Computed values

At the r²SCAN level, a Ga atom (bonded to 6 O; 2.54 Å from the defect) at interstitial H (charge -1; as a hydroxyl; nearest metals Ga at 2.4 Å, Ga at 2.5 Å, Ga at 2.7 Å, In at 2.8 Å and Ga at 2.9 Å) in a-InGaZnO4 (remark: not checked against measurements; a learned potential made the glass; it may ionize in a larger cell; metals trap two of the electrons, and in HSE06 such forms are almost never as stable as charge +1; without the cell's charged background, about 0.2 eV higher per unit of positive charge; with the core hole its sign may differ) shows an initial-state Ga 1s core-level shift (CLS) from the mean Ga binding energy in the defect-free film of -0.23 eV and an initial-state gallium 1s core-electron binding energy minus that of the same atom without the defect of 0.24 eV.

At the r²SCAN level, a Ga atom (bonded to 5 O; 3.96 Å from the defect) at an O vacancy (charge 0; the missing O was bonded to 3 Ga; nearest metals Ga at 1.4 Å, Ga at 1.5 Å, Ga at 2.3 Å, Ga at 3.2 Å and Ga at 3.6 Å) in amorphous Ga2O3 (remark: not checked against measurements; a learned potential made the glass; with the core hole its sign may differ) shows an initial-state Ga 1s core-level shift (CLS) from the mean Ga binding energy in the defect-free film of -0.09 eV and an initial-state gallium 1s core-electron binding energy minus that of the same atom without the defect of -0.03 eV.